At the r2SCAN+rVV10 level, Be2GeTe4 (P-42c) shows a modulus of rigidity (G) of 28 GPa and a Young's modulus E of 70 GPa.
According to r2SCAN+rVV10, RbCuTe (P63/mmc) has a bulk modulus B of 34 GPa.
At the r2SCAN+rVV10 level, a P4O6(102) slab (P21/m) shows a surface energy γ of 0.1 J/m².
According to HSE, BaMg3Ga2Ge2O10Cl2 (P-1) has a HSE06 minimum same-k energy spacing from the lowest conduction band to the next near the conduction band minimum (up to 5 eV) of 2.13 eV.
According to r²SCAN, the molybdenum rhodium silicide MoRhSi2 (P21) has a density of 7.71 g/cm^3, a ΔE vs. competing phases of 113 meV per atom, a crystal binding energy relative to isolated atoms of 5.63 eV atom⁻¹ and a DOS at EF of 0.66 per eV per atom.
According to r²SCAN, the copper vanadium molybdenum sulfide CuVMo3S8 (R3m) has a maximum on-site magnetic moment of 1.53 μ_B, a net magnetization of 0.10 T and an energetic preference for ferromagnetism over the lowest-lying alternative ordering of 4 meV per magnetic atom.
According to r²SCAN, a (211) slab of V-Ni-Rh compound V5NiRh2 (P-4m2) has a surface energy γ of 2.6 J/m².
According to r²SCAN, the hafnium vanadium nitride HfV2N3 (C2/m) has a cell volume per atom of 10 Å3/atom.
At the G₀W₀@r2SCAN level, Li2Si4O9 (Pmc21) shows a theoretical G0W0 band gap of 9.12 eV.
According to r²SCAN, Ba3Ru2O9 (Cmcm) has an enthalpy of formation of -2.0 eV atom⁻¹.
At the r²SCAN level, the potassium scandium iridium germanide KScIr5Ge2 (P4/mmm) shows a weighted surface energy γ̄ (Wulff shape) of 0.81 J/m², a surface area fraction of the dominant form on the equilibrium crystal shape of 64 %, a flatness of the Wulff construction of 3.71, an elongation ratio of the Wulff shape of 1, a sphericity of the equilibrium crystal shape of 0.71 and a ΔEf (5 nm particle) of -0.271 eV atom⁻¹.
At the r2SCAN+rVV10 level, Ag at an interstitial site (Ag_i) in magnesium tin selenide MgSn2Se5 (P2/c) shows a change in total magnetic moment of the cell on adding one Ag atom of 0.00 μ_B.